DFT results

1. Zr2CrNiIr2Al2 in P-4m2: r²SCAN magnetic moment on the zirconium atom -0.10 Bohr magnetons, magnetic moment on the chromium atom 3.18 Bohr magnetons, magnetic moment on the nickel atom -0.77 Bohr magnetons, magnetic moment on the aluminum atom -0.05 Bohr magnetons
2. ZrPuF₇ in P2₁: r2SCAN+U magnetic moment on the plutonium atom 4.39 Bohr magnetons
3. NiRh2Pt6 in C2/m: r²SCAN magnetic moment on the nickel atom 1.11 Bohr magnetons, magnetic moment on the rhodium atom 0.85 Bohr magnetons
4. ZnV4S8 in F-43m: r²SCAN magnetic moment on the vanadium atom 1.38 Bohr magnetons
5. CuRh₂Ni in P4mm: r²SCAN magnetic moment on the nickel atom 0.76 Bohr magnetons
6. C30H40CoN6 in P-1: r2SCAN+rVV10 magnetic moment on the cobalt atom 0.88 Bohr magnetons
7. Rh₂FeCr in I4̄m2: r²SCAN magnetic moment on the chromium atom -3.04 Bohr magnetons, magnetic moment on the iron atom 3.20 Bohr magnetons
8. Fe₄CuSr₁₀O₂₀ in I4/m: r2SCAN+U magnetic moment on the copper atom 0.03 Bohr magnetons, magnetic moment on the iron atom 3.29 Bohr magnetons